formula, symmetry, case, functional, remark, result
WMn₂AlB₄, "Pmmm, no. 47", -, DFT-HSE06, doubtful, mean atomic volume 9.7 A^3/atom
BaAl4O7, C2/c, -, r2SCAN-L, -, conduction-band effective mass 0.44 mₑ
Rh₅Al₃, "Cmmm, no. 65", -, DFT-r2SCAN, -, unit cell dimension a 6.374 Å; unit-cell parameter b 8.288 Å; unit cell dimension c 4.094 Å; density 9.145 g/cm3; average nearest-neighbor distance 2.562 Å; minimum first-shell distance around Rh 2.500 Å
C6N4, Pm-3m, -, HSE06+D3, doubtful: two programs disagree under rVV10, relative total energy (P21/c phase taken as zero) -370.8 meV atom⁻¹
La₂NiSnO₆, "P4/mmm, no. 123", at a pressure of 6 GPa, DFT-r2SCAN, -, largest single-site spin moment (m_max) 1.668 μ_B
Ba₆ScPbO₂, "P4/mmm, no. 123", "ordering with P4/mmm symmetry, 67% of pairs unlike", DFT-PBEsol, -, mean atomic volume 32.1 A^3/atom
BaIrGeO₆, "P312, no. 149", (0001) plane strained biaxially by +2%, N12, -, DOS near EF (about ±0.2 eV) 0.448 states/eV per atom; degree of spin polarisation around EF 44.17 %; largest single-site spin moment (m_max) 1.225 μ_B; E(ε) − E(0) 8.575 meV atom⁻¹; average in-plane stress (tensile positive) 5.020 GPa
Pt₃Pd₂In, "Fddd, no. 70", "under biaxial strain of -3% in the (001) plane, other dimensions fixed", DFT-r2SCAN, -, DOS near EF (about ±0.4 eV) 0.755 states/eV per atom; average in-plane stress (tensile positive) -16.61 GPa
CmO₂, "Fm3̄m, no. 225", (111) plane strained biaxially by -1%, PBEsol+U, -, largest single-site spin moment (m_max) 6.442 μ_B
InGa₆As₅Bi₂, "Imm2, no. 44", (001) plane strained biaxially by +1.5%, PET-MAD-S 1.6 (machine-learned potential), -, mean atomic volume 26.4 A^3/atom
Ca₂ZrSnS₆, "P2₁/c, no. 14", (001) plane strained biaxially by +1.6%, DFT-r2SCAN, -, distance from zirconium to the furthest atom in its first coordination sphere 2.590 Å; (001) out-of-plane strain -1.135 %
Co₃CuAl₄, "P2/m, no. 10", -, DFT-r2SCAN, -, E_f -0.36 eV atom⁻¹
Fe₄IrNiSi₂, "P4̄m2, no. 115", -, TM, -, magnetic moment per atom 1.21 Bohr magnetons per atom
PbHgSe₂, "I4̄2d, no. 122", keeping the CdHgSe₂ lattice, DFT-PBEsol, -, average nearest-neighbor distance 2.595 Å; average nearest-neighbor distance at the 4-coordinate Pb site 2.775 Å
Sc₅Co₄Pd, "P4/mmm, no. 123", -, BEEF-vdW, -, DOS near EF (about ±0.2 eV) 0.553 states/eV per atom
ordered BaCaCdAs₀.₅P₀.₅Bi, "Cm, no. 8", -, DFT-r2SCAN, -, E_f -1.02 eV atom⁻¹
RuCoCuAl, P4mm, +1.5% shear strain between [001] and [110], DFT-HSE06, "doubtful: the cells may be in different spin or electronic states, so their differences needn't come from the stated change", DOS near EF (about ±0.2 eV) 0.359 states/eV per atom; degree of spin polarisation around EF -45.20 %; largest single-site spin moment (m_max) 1.750 μ_B
HfZrTaS6, R3, -, optB88-vdW, -, mean atomic volume 21.6 A^3/atom
FeCo2Pd, P3m1, -, DFT (LDA), -, DOS near EF (about ±0.2 eV) 1.042 states/eV per atom; ⟨vF⟩ 2.788 10⁵ m/s; degree of spin polarisation around EF -56.11 %; largest single-site spin moment (m_max) 2.514 μ_B; MAE per atom (> 0 for easy axis) 0.032 meV atom⁻¹; magnetocrystalline anisotropy energy density (positive for an easy axis) 0.440 MJ/m³
NiMoF₆, "R3̄, no. 148", [0001] axis strained uniaxially by -1.2%, M06-SX, -, magnetic moment per atom 0.00 Bohr magnetons per atom
ordered Ta₀.₂Nb₀.₈N, "R3̄m, no. 166", at a pressure of 1.5 GPa, DFT-r2SCAN, -, mean atomic volume 10.7 A^3/atom
TiTaCo₂Al₄, "Pmm2, no. 25", -, DFT-PBEsol, -, calculated band-gap energy 0.00 eV
WMo3TiC5, Amm2, on the lattice of WMo3CrC5, DFT-r2SCAN, -, average nearest-neighbor distance 2.157 Å; average nearest-neighbor distance at the 6-coordinate Ti site 2.192 Å
Ti₃Ru, "Fm3̄m, no. 225", at a pressure of 7.5 GPa, DFT-r2SCAN, -, mean atomic volume 15.1 A^3/atom